Computed values

| crystal | symmetry | method | direct absorption edge (α = 1 μm⁻¹) [eV] | calculated E_onset − Eg [eV] | direct absorption edge (α = 10 μm⁻¹) [eV] | direct absorption coefficient at 589 nm [per μm] | ideal PCE at 0.5 μm absorber thickness (direct transitions only) [%] |
|---|---|---|---|---|---|---|---|
| K6Mg2O5 | C2/m | r2SCAN shifted to the HSE06 gap | 3.48 | 0.38 | 4.11 | 0.00 | 1.3 |
| Cs3K2NpO6 | C2/m | r2SCAN shifted to the HSE06 gap | 4.27 | 0.99 | 4.43 | 0.00 | 0.2 |